Computed values

We ran EAM (force field) on Co3Ag3Mo2 (Amm2, no. 38) (-3% uniaxial strain along [010]) and found that its strain energy per atom is 5.837 meV/atom and its tension-positive uniaxial stress is -4.251 GPa.
When Nb2MoPt (P4/mmm) is calculated with PBEsol+DMFT, the highest long-lived on-site d-electron moment in the paramagnetic (PM) phase is 0.116 Bohr magnetons, the largest unscreened (instantaneous) d-shell local moment is 1.732 Bohr magnetons and the mass enhancement m*/m is 1.090.